DFT results

| crystal | symmetry | system | functional | remark | result |
|---|---|---|---|---|---|
| In2Al2PAs3 | Cmmm | at 2 GPa | r²SCAN | - | largest In–ligand distance in the first coordination shell 2.731 Å; volume change -2.271 % |
| InB₃P₃As | Cm | +1% (001) biaxial strain | r²SCAN | - | largest In–ligand distance in the first coordination shell 2.445 Å; strain perpendicular to the (001) plane -0.756 % |
| LaInHgS3 | Cmcm | +1% uniaxial strain along [100] | r²SCAN | - | largest In–ligand distance in the first coordination shell 3.263 Å; average Poisson strain -0.300 % |
| Ta₃Ir₂PdGaAlIn | Pm | uniaxial strain ∥ [001]: +0.75% | r²SCAN | - | largest In–ligand distance in the first coordination shell 3.016 Å; average Poisson strain -0.248 % |
| IrIn₂ | Fddd | ε = -2.25% along [100], all other strain components zero | r²SCAN | doubtful: the result may have an error that comes from the set-up or the analysis | largest In–ligand distance in the first coordination shell 3.149 Å |
| GdY₂Ag₃In₃ | Amm2 | +0.5% (001) biaxial strain | GGA-PBEsol | - | largest In–ligand distance in the first coordination shell 3.453 Å; strain perpendicular to the (001) plane -0.407 % |
| In2GaP2As | Immm | at 20 GPa | r²SCAN | - | largest In–ligand distance in the first coordination shell 2.672 Å; volume change -15.16 % |
| CaAuIn | Pnma | - | r²SCAN | - | largest In–ligand distance in the first coordination shell 2.892 Å |
| InGaPAs | Pmm2 | -1.6% biaxial strain in the (001) plane | HSE06 | - | largest In–ligand distance in the first coordination shell 2.595 Å; strain perpendicular to the (001) plane 1.535 % |
| Au₃InSb₂ | Cmcm | uniaxial strain ∥ [100]: +2% | r²SCAN | - | largest In–ligand distance in the first coordination shell 2.887 Å; average Poisson strain -0.780 % |
| Ba2SrIn2As4 | C2/m | +0.8% biaxial strain in the (001) plane | HSE06 | - | largest In–ligand distance in the first coordination shell 2.849 Å; strain perpendicular to the (001) plane -0.472 % |
| In4SeS | Amm2 | +1% biaxial strain in the (001) plane | r²SCAN | - | largest In–ligand distance in the first coordination shell 3.190 Å; strain perpendicular to the (001) plane -0.695 % |